First-principles data

BaV2O6 (space group No. 60) by r²SCAN => shear modulus 22 GPa, Young's modulus 61 GPa
NaPd2Te3 (space group R-3m) by r²SCAN => shear modulus 7 GPa, Young's modulus 20 GPa
KNa8Tl4 (space group No. 139) by r²SCAN => shear modulus 7 GPa, Young's modulus 19 GPa
La2Sn2O7 (space group No. 227) by r²SCAN => shear modulus 86 GPa, Young's modulus 220 GPa
HfGe (space group Pnma) by r²SCAN => shear modulus 73 GPa, Young's modulus 185 GPa
AcTaO4 (space group No. 36) by r2SCAN+rVV10 => shear modulus 74 GPa, Young's modulus 191 GPa
Dy5Co2Au (space group No. 140) by r²SCAN => shear modulus 12 GPa, Young's modulus 34 GPa
TlSe-type TlInTe2 by r2SCAN+rVV10 => shear modulus 16 GPa, Young's modulus 40 GPa
BiSc3Te2 (space group No. 166) by r2SCAN+D4 => shear modulus 39 GPa, Young's modulus 98 GPa
Zr5GaSn3 (space group No. 193) by r²SCAN => shear modulus 75 GPa, Young's modulus 186 GPa
TbFeO3 (space group No. 148) by r2SCAN+U => shear modulus 61 GPa, Young's modulus 163 GPa
double perovskite LiNd2OsO6 by r²SCAN => shear modulus 60 GPa, Young's modulus 156 GPa
langasite-type Sr3Ga3NbSi2O14 by r²SCAN => shear modulus 50 GPa, Young's modulus 129 GPa
V10Ge3Si3 (space group Fmm2) by r²SCAN => shear modulus 123 GPa, Young's modulus 292 GPa
LiGaO2 (space group No. 33) by r2SCAN+rVV10 => shear modulus 50 GPa, Young's modulus 128 GPa
Li3BiO4 (space group Pnma) by r²SCAN => shear modulus 25 GPa, Young's modulus 66 GPa
sphalerite (ZnS) by r²SCAN => shear modulus 36 GPa, Young's modulus 93 GPa [measured: shear modulus 33 GPa (cubic, polycrystal, 293 K, isotropic average from single-crystal data), Young's modulus 74 GPa (polycrystal, standard CVD)]
Li3CrV2O6 (space group No. 12) by r2SCAN+U => shear modulus 83 GPa, Young's modulus 206 GPa
CuAu2RuO4 (space group No. 10) by r2SCAN+U => shear modulus 37 GPa, Young's modulus 101 GPa
CaIrSi3 (space group No. 107) by r²SCAN => shear modulus 47 GPa, Young's modulus 124 GPa
TiNb5C5 (space group No. 12) by r²SCAN => shear modulus 171 GPa, Young's modulus 422 GPa
As4O5Cl2 (space group No. 14) by r2SCAN+rVV10 => shear modulus 8 GPa, Young's modulus 19 GPa
Sc3RhO (space group Cmcm) by r²SCAN => shear modulus 44 GPa, Young's modulus 119 GPa
Au5ZnGa (space group Cmcm) by r²SCAN => shear modulus 21 GPa, Young's modulus 59 GPa